First-principles data

HSE06 run on InVO4 in Cmcm finished: computed minimum direct band gap = 4.70 eV
HSE06 run on monoclinic Ca15Al4Sb6Te12 in #12 finished: computed minimum direct band gap = 1.54 eV, computed band gap with SOC = 1.11 eV
HSE06 run on monoclinic Zn3Mo2O9 in #11 finished: computed minimum direct band gap = 4.58 eV
HSE06 run on tetragonal ZnCN2 (zinc cyanamide) in #119 finished: computed minimum direct band gap = 4.96 eV
HSE06 run on monoclinic IrOsSbTeS2 in #4 finished: computed minimum direct band gap = 1.69 eV, computed band gap with SOC = 1.11 eV
HSE06 run on Mg2ScSbN4 in P2/c finished: computed minimum direct band gap = 3.51 eV, computed band gap with SOC = 3.35 eV
HSE06 run on orthorhombic UTaN3 in #62 finished: computed minimum direct band gap = 1.04 eV
HSE06+D3 run on Hg3(BF4)2F4 in P-1 finished: computed minimum direct band gap = 4.19 eV, computed band gap with SOC = 3.60 eV, theoretical density = 5.68 g/cm3, decomposition energy (negative if stable) = -2 meV/atom